NaAlAsH (space group P6_3mc) by DFT (r2SCAN) → lowest optical phonon at the zone centre (negative if imaginary) 60.06 cm⁻¹, mean electronic relative permittivity 5.742, long-wavelength refractive index (mean over directions) 2.396, birefringence (extraordinary less ordinary index) -0.444
GeSe2 (germanium diselenide) (space group Fdd2) by MACE-MPA-0 (machine-learned potential) → lowest optical phonon at the zone centre (negative if imaginary) 19.06 cm⁻¹
TiSe2 (titanium diselenide) (space group P4_2/mnm) by hybrid DFT (HSE06) → lowest optical phonon at the zone centre (negative if imaginary) -68.07 cm⁻¹
V3MoSi2 (space group Cmmm) by PET-OMAD-S (machine-learned potential) → lowest optical phonon at the zone centre (negative if imaginary) 136.9 cm⁻¹
KAgF2 (space group P6_3/mmc), +3% biaxial strain in the (11-20) plane, other dimensions held by DFT (PBEsol) → lowest optical phonon at the zone centre (negative if imaginary) -42.33 cm⁻¹, mean electronic relative permittivity 2.733, long-wavelength refractive index (mean over directions) 1.653
3R-tantalum disulfide, +2% biaxial strain in the (0001) plane, other dimensions held by rVV10 → lowest optical phonon at the zone centre (negative if imaginary) 203.8 cm⁻¹
Ca2NiPd (space group Fm-3m) by DFT (LDA) → lowest optical phonon at the zone centre (negative if imaginary) 83.88 cm⁻¹
cotunnite HfO2 (space group Pnma), +1.2% biaxial strain in the (001) plane by DFT (PBEsol) → lowest optical phonon at the zone centre (negative if imaginary) 82.22 cm⁻¹, mean electronic relative permittivity 5.795, long-wavelength refractive index (mean over directions) 2.407; vs measured: unstrained HfO2 (phase not stated): electronic permittivity = 4 (from refractive index squared), refractive index = 1.95 (infrared)
Cu4Sn (space group I4/m), -0.8% biaxial strain in the (001) plane by PET-MAD-S 1.6 (machine-learned potential) → lowest optical phonon at the zone centre (negative if imaginary) 102.5 cm⁻¹
MnCo2Ge (space group Fm-3m), -0.8% uniaxial strain along [111] by MACE-MPA-0 (machine-learned potential) → lowest optical phonon at the zone centre (negative if imaginary) 207.6 cm⁻¹
HfPtS4 (space group P-3m1), -1% biaxial strain in the (0001) plane by DFT (LDA) → lowest optical phonon at the zone centre (negative if imaginary) 32.68 cm⁻¹
Sr3Y2O6 (space group I4/mmm) by DFT (PBEsol) → lowest optical phonon at the zone centre (negative if imaginary) -100.5 cm⁻¹, mean electronic relative permittivity 3.977, long-wavelength refractive index (mean over directions) 1.994, birefringence (extraordinary less ordinary index) 0.035
CaCd2O3 (space group P-3m1) by DFT (PBEsol) → lowest optical phonon at the zone centre (negative if imaginary) 91.19 cm⁻¹, mean lattice thermal conductivity at 300 K 5.876 W/(m K), lattice thermal conductivity across the c axis at 300 K 6.365 W/(m K), lattice thermal conductivity along the c axis at 300 K 4.898 W/(m K), mean lattice thermal conductivity at 300 K with a single isotope of each element 5.943 W/(m K)
Pt4GaSn (space group P4/mmm) by DFT (PBEsol) → lowest optical phonon at the zone centre (negative if imaginary) 77.39 cm⁻¹, resistivity from phonons at 300 K (in the basal plane) 5.163 μΩ cm, resistivity from phonons at 300 K (along c) 4.808 μΩ cm, electron-phonon coupling constant λ 0.259, electrons' mean free path at 300 K 19.47 nm
YBiO4 (space group P2/c) by PET-OMat-S+D3(BJ) (machine-learned potential) → lowest optical phonon at the zone centre (negative if imaginary) 84.68 cm⁻¹, mean lattice thermal conductivity at 300 K 4.057 W/(m K), mean lattice thermal conductivity at 300 K with a single isotope of each element 4.058 W/(m K)
Mg2C3 (space group C2/m) by HISS → lowest optical phonon at the zone centre (negative if imaginary) 239.2 cm⁻¹